Computed values

- amorphous InGaZnO4, O atom (bonded to 2 In and 1 Ga; 3.62 Å from the defect) at an O vacancy holding one H (charge +1; as H on metal; the missing O was bonded to 2 In and 1 Zn; nearest metals In at 2.0 Å, In at 2.2 Å, Zn at 2.6 Å, Ga at 3.4 Å and Ga at 3.6 Å): LAK on r²SCAN geometries (remark: such values missed their lab check; a learned potential made the glass; includes a lasting rearrangement of the glass) ¹⁷O QCC (C_Q) 5.64 MHz